DFT results

r2SCAN run on Ag4OF2 (C2/m) finished: C11 = 133 GPa, C12 = 57.2 GPa, C13 = 83.4 GPa, C22 = 92.0 GPa, C23 = 69.3 GPa, C33 = 117 GPa
r2SCAN run on orthorhombic BaEu2ZnO5 (Pnma, No. 62) finished: C11 = 219 GPa, C12 = 71.8 GPa, C13 = 89.2 GPa, C22 = 260 GPa, C23 = 71.1 GPa, C33 = 191 GPa
r2SCAN run on Ag2CuGeSe4 (I-4) finished: C16 = -0.9 GPa
r2SCAN run on tetragonal InGa2 (I4/mmm, No. 139) (remark: elastically unstable) finished: C11 = 60.3 GPa, C12 = 53.5 GPa, C13 = 42.4 GPa, C33 = 63.3 GPa, C44 = 3.8 GPa, C66 = -2.8 GPa